First-principles data

PBEsol on rescaled r2SCAN geometries gives the substitutional-interstitial Ta-O pair (Ta on the Cu site) in copper (Fm-3m) (supercell size: 108 sites) (remark: not checked against measurements) an E_b of the most stable configuration found (E_b > 0 for attraction) of 0.993 eV.